Simulation summary

HfMoO5 [Pmn21], (100) surface, 9.6 Å film by GGA-PBE → EA 5.45 eV
CuZn(10-10) surface [R-3m], film thickness 5.3 Å by GGA-PBE → electron work function 4.24 eV
InGa3As4 [P-43m] by GGA-PBE → volume 25.2 Å³/atom
HfTi2N3(110) surface [I4/mmm], film thickness 8.7 Å by r²SCAN → average DOS within approximately ±0.2 eV of the Fermi level 0.463 states/eV per atom
Ga4AlSb3As2 [Imm2] by r²SCAN → conduction-band effective mass 0.04 m_0
Sn2GeSTe2 [P3m1], Bi substituting for Ge, 1 in 4 by GGA-PBE → theoretical maximum gap around the Fermi energy 0.385 eV, theoretical energy separation between the highest filled and lowest empty states 0.000 eV
Mg2CdO3(10-10) surface [P-3m1], film thickness 10.8 Å by PBE+D3 (remark: doubtful: it includes the strain energy of another functional's geometry) → surface energy 2.53 J m⁻²
PbO, sheet by GGA-PBEsol → theoretical band-gap energy 2.51 eV
Ga3TeSe2, sheet by TPSS → ionization potential 5.49 eV
TaMnSi4(100) surface [C2/m], film thickness 11.7 Å by GGA-PBE → average DOS within approximately ±0.2 eV of the Fermi level 0.508 states/eV per atom, spin polarization P close to the Fermi level 7.08 %, largest local magnetic moment (spin contribution) 1.228 μB
RuCoIr2Si8 [Cmmm] by revPBE → average DOS within approximately ±0.4 eV of the Fermi level 0.424 states/eV per atom
B11 ZrAg [P4/nmm], (001) surface, 6.5 Å film by r²SCAN → surface energy 2.61 J m⁻²
GaS, sheet by vdW-DF-cx → ionization potential 6.18 eV
rock-salt barium monosulfide(110) surface, film thickness 13.7 Å by GGA-PBEsol → ionization potential 3.85 eV; vs observed: BaS (cubic, Fm-3m): ionisation energy = 4.9 eV (298 K, photoelectric threshold)
CdZn3S2Te2 [Cmm2], As at the Te position, 25% As doping by GGA-PBE (remark: doubtful) → theoretical maximum gap around the Fermi energy 0.220 eV
Ta3Ga2(100) surface [P4/mbm], film thickness 10.3 Å by GGA-PBE (remark: doubtful: it includes the strain energy of another functional's geometry) → surface energy 2.61 J m⁻²
Cu2InAlO4 [C2/m] by GGA-PBEsol (remark: without LO-TO splitting) → highest optical phonon frequency at Γ 710 cm^-1
WTiS2Se2 [Cm], sheet, 2 layers by PBE+D3(BJ) → mean nearest-neighbour distance 2.448 angstrom, thickness d from the bottommost to the topmost atom 9.366 angstrom, average interlayer distance d 6.082 angstrom
o-hafnium dioxide [Pca21], neutral vacant O site (4-fold site), oxygen-rich, 24 atoms/cell by GGA-PBE → E_form 6.02 eV
PtPd, film with its surfaces parallel to the (101) planes, approximately 14 Å thick, {111} in cubic notation by GGA-PBE → theoretical band-gap energy 0.00 eV
Si2N2O [Cmc21], (110) surface, 18.9 Å film by SCAN → ionization potential 6.99 eV
2H-tungsten(IV) telluride, Bi at the Te position, on 1 of 16 sublattice sites by rev-vdW-DF2 (remark: doubtful) → unit-cell edge length c 14.18 angstrom
Y2Ga3Al3N8 [Pm] by GGA-PBEsol → crystallographic density Dx 4.814 g/cm3, mean nearest-neighbour distance 1.950 angstrom, a 7.778 angstrom, b 3.284 angstrom, unit-cell edge length c 7.842 angstrom, lattice angle β of the conventional cell 93.14 °
Na3BN2 [P21/c], neutral B self-interstitial, 24-atom simulation cell by mBJ → theoretical energy separation between the highest filled and lowest empty states 2.029 eV